DFT results

[r2SCAN+rVV10] (Sc, Mo) co-doped monoclinic HfO2 (P21/c) with 12.5% Sc and 6.25% Mo on the cation sites, fully relaxed Hf26Sc4Mo2O64 supercell, one special quasi-random structure: effective coordination number of Sc = 6.5, mean bond length of Sc = 2.143 Å, effective coordination number of Hf = 6.7, mean bond length of Hf = 2.121 Å, effective coordination number of Mo = 5.9, mean bond length of Mo = 1.954 Å